DFT results

| compound | space group | case | functional | remark | result |
|---|---|---|---|---|---|
| Ni2Si | Pnma | Pt on Ni's site, the lowest of the inequivalent sites | RPBE on r²SCAN geometries | not checked against measurements | dissolution energy of Pt with elemental bulk Pt and Ni as reference states 0.05 eV |
| cubic Mo₃Al | Pm-3n | Be_Mo | optB86b-vdW on r²SCAN geometries | not checked against measurements | dissolution energy of Be with elemental bulk Be and Mo as reference states 1.67 eV |
| cubic TiC | Fm-3m | S at a vacancy trap on the Ti sublattice, S next to 5 Ti and 6 C, host C displaced off the lattice sites, including the vacancy's formation, S taken from H2S with release of H2, removed Ti referred to the pure element | PBEsol on rescaled r²SCAN geometries | not checked against measurements | E_sol (no ZPE) 5.36 eV; zero-point-corrected dissolution energy (zero-point term from r²SCAN) 5.30 eV |
| hexagonal Ta₅N₆ | P6₃/mcm | Pdᵢ | RPBE on r²SCAN geometries | not checked against measurements | Pd defect formation energy (reference: elemental bulk Pd) 4.19 eV |
| cubic HfC | Fm-3m | Zr_Hf, rich limits set by the pure elements or spontaneous vacancies, ignoring other compounds | RPBE on r²SCAN geometries | not checked against measurements | solution energy of Zr under Hf-rich conditions, relative to bulk Zr -0.71 eV; solution energy of Zr under C-rich conditions, relative to bulk Zr -1.83 eV |
| IrSi | Pnma | F trapped at a vacancy of Ir, F next to 1 Si and 1 Ir, including the vacancy's formation, F taken from F2 gas, removed Ir referred to the pure element | PBEsol on rescaled r²SCAN geometries | not checked against measurements | E_sol (no ZPE) 0.14 eV; zero-point-corrected dissolution energy (zero-point term from r²SCAN) 0.18 eV |
| orthorhombic RhSi | Pnma | Arᵢ, most stable site, Ar taken from Ar gas | RPBE on rescaled r²SCAN geometries | not checked against measurements; the small cell strains the interstitial, raising its energy | E_sol (no ZPE) 9.23 eV; zero-point-corrected dissolution energy (zero-point term from r²SCAN) 9.28 eV |
| orthorhombic TiSi | Pnma | He at a vacancy trap on the Si sublattice, He next to 3 Ti, including the vacancy's formation, He taken from He gas, removed Si referred to the pure element | PBEsol on rescaled r²SCAN geometries | not checked against measurements | E_sol (no ZPE) 3.92 eV; zero-point-corrected dissolution energy (zero-point term from r²SCAN) 4.00 eV |